Calculated properties

- InLaCa$_2$S$_4$ (Cmmm): PET-OMat-S+D3(BJ) (machine-learned potential) energy relative to the P2/m order -8.093 meV/atom
- TaLaMg$_2$O$_6$ (R$\bar{3}$), at p = 7.5 GPa: r²SCAN lattice constant a 5.498 Å, lattice constant c 14.10 Å, density 6.266 g/cm³, mean distance to the nearest neighbour 2.017 Å, shortest distance from La to its first shell of neighbours 2.381 Å, longest distance from La to its first shell of neighbours 2.381 Å